C15H12N6OPbS2 (P-1) by r2SCAN+rVV10 -> gap slope with pressure 90.9 meV/GPa, theoretical gap slope with log volume -1.12 eV, hydrostatic bulk modulus 12.3 GPa
Hg2GeF8 (C2/m) by r²SCAN -> nearest neighbours (Ge–F) 1.78 Å, nearest neighbours (Hg–F) 2.23 Å
MnFe3Ir12 (P4/mmm) by r²SCAN -> electrons per atom (filled shells, Mn 3d) 5.6, band centre from the Fermi level (filled shells, Mn 3d) -2.88 eV, electrons per atom (filled shells, Fe 3d) 6.5, band centre from the Fermi level (filled shells, Fe 3d) -3.55 eV, electrons per atom (filled shells, Ir 5d) 7.9, band centre from the Fermi level (filled shells, Ir 5d) -3.50 eV
Y2ScAlC (P4/mmm) by r²SCAN -> volume 21.6 Å³/atom